| Formula | Case | Theory | Remark | Result |
|---|---|---|---|---|
| isolated slab with 8 metal-atom layers built from bulk ferroelectric Pca21 ZrO2 in the (101) orientation | polar axis c, with 3 NH3 taken up on each face per 37 Å² cell | r²SCAN on r²SCAN+rVV10 geometries | not checked against measurements; includes the effect of the field from its faces' net charge; the bare film is only metastable; it may have no barrier to the lower form; only metastable | energy change from the bare film (per NH3 taken up, negative if favorable) -1.002 eV |
| a free-standing (011) film of 8 cation layers cut from polar orthorhombic (Pca21) HfO2 | polar axis c, with 1 × (O added as a peroxide) on each face per 37 Å² cell | r²SCAN on r²SCAN+rVV10 geometries | not checked against measurements; includes the effect of the field from its faces' net charge; the bare film is only metastable; it may have no barrier to the lower form; only metastable | energy change from the bare film (per O added as a peroxide, taking up O2, negative if favorable) 0.108 eV |
| isolated slab with 6 metal-atom layers built from bulk ferroelectric Pca21 Hf0.5Zr0.5O2 in the (010) orientation | polar axis c, Hf and Zr in alternate planes, with 2 × (O added as a peroxide) on each face per 27 Å² cell | r²SCAN on r²SCAN+rVV10 geometries | not checked against measurements; the bare film is only metastable | energy change from the bare film (per O added as a peroxide, taking up O2, negative if favorable) 0.148 eV |